First-principles data

At the LDA level, Zn$_{2}$Mg$_{3}$Ag [Amm2, no. 38] shows a formation energy of -0.09 eV/atom.
At the PBEsol level, Al$_{6}$CuZnBa$_{2}$ [R-3m, no. 166] shows a formation energy of -0.10 eV/atom.
According to LDA, InCaGeH [P3m1, no. 156] has a formation energy of -0.42 eV/atom.
According to r²SCAN, Sn$_{2}$CuAuPd [P3m1, no. 156] has a formation energy of -0.17 eV/atom.
According to WC, Al$_{7}$NP$_{3}$As$_{3}$ [R3m, no. 160] (remark: doubtful: it includes the strain energy of another functional's geometry) has a formation energy of -0.51 eV/atom.
At the r2SCAN+rVV10 level, ordered Mg$_{0.25}$Cd$_{0.75}$S$_{0.25}$Se$_{0.75}$ [R3m, no. 160] (remark: doubtful: it includes the strain energy of another functional's geometry) shows a formation energy of -0.92 eV/atom.
According to TM, Ni$_{2}$WTi$_{3}$ [P4/mmm, no. 123] (remark: doubtful: it includes the strain energy of another functional's geometry) has a formation energy of -0.21 eV/atom.
At the PBEsol level, Pb$_{2}$Ag$_{2}$Ba [I4/mmm, no. 139] shows a formation energy of -0.27 eV/atom.
According to PET-OMAD-S (machine-learned potential), MoSi2-type PdTi$_{2}$ [I4/mmm, no. 139] has a formation energy of -0.47 eV/atom.
According to r²SCAN, TiZrVSe6 [R3] (remark: doubtful: it includes the strain energy of another functional's geometry) has a formation energy of -1.20 eV/atom.
According to RPA@r2SCAN, Ga$_{2}$CuAgO$_{4}$ [P-6m2, no. 187] has a formation energy of -1.50 eV/atom.
According to N12, ZnVSc$_{2}$N [P4/mmm, no. 123] has a formation energy of -0.74 eV/atom.
At the r²SCAN level, PrCrO3 [R-3c] shows a formation energy of -3.12 eV/atom.
At the PBEsol level, TaSi$_{3}$CGe$_{3}$ [Pmm2, no. 25] shows a formation energy of 0.28 eV/atom.
At the BEEF-vdW level, ordered Cd$_{0.75}$Zn$_{0.25}$S$_{0.75}$Te$_{0.25}$ [P3m1, no. 156] shows a formation energy of -0.60 eV/atom.
According to PET-OMAD-S (machine-learned potential), Hg5S4Se [I-4] has a formation energy of -0.19 eV/atom.